Calculated properties

gaseous NbF4(NMe3) (name: tetrafluoro(trimethylamine)niobium) was studied in ωB97M-V//ωB97X-D3(BJ) (remark: not checked against measurements), where its adiabatic ionization potential equals 6.94 eV.
gaseous Mn(C2H4)(CO)2 (name: dicarbonyl(ethylene)manganese) was studied in ωB97M-V//ωB97X-D3(BJ) (remark: not checked against measurements), where its adiabatic ionization potential equals 6.04 eV.
Within ωB97M-V//ωB97X-D3(BJ), gaseous Ti(CH2tBu)Cl3 (name: trichloro(neopentyl)titanium) (remark: not checked against measurements; the ion is at best metastable) is found to have an adiabatic ionization potential of 9.10 eV.
Within ωB97M-V//ωB97X-D3(BJ), gaseous ScEt(NH2) (name: amido(ethyl)scandium) (remark: not checked against measurements) is found to have an adiabatic ionisation energy to the rearranged cation of 5.45 eV.
gaseous PCl2(NHtBu) (name: (tert-butylamino)dichlorophosphine) was studied in CCSD(T)//ωB97X-D3(BJ) (remark: not checked against measurements; the ion is at best metastable), where its adiabatic ionization potential equals 8.62 eV.
gaseous Cr(CO)3(OH2) (name: aquatricarbonylchromium) was studied in ωB97M-V//ωB97X-D3(BJ) (remark: not checked against measurements; a ground state's spin is unsure), where its adiabatic ionization potential equals 5.59 eV.
Within PBE0-D3(BJ)//ωB97X-D3(BJ), gaseous SeCl(NiPr2) (name: chloro(diisopropylamido)selenium) (remark: not checked against measurements; the ion is at best metastable) is found to have an adiabatic ionization potential of 7.68 eV.
Within ωB97M-V//ωB97X-D3(BJ), gaseous TiCl2(Me-amd) (name: dichloro(N,N'-dimethylacetamidinato)titanium) (remark: not checked against measurements) is found to have an adiabatic ionization potential of 7.01 eV.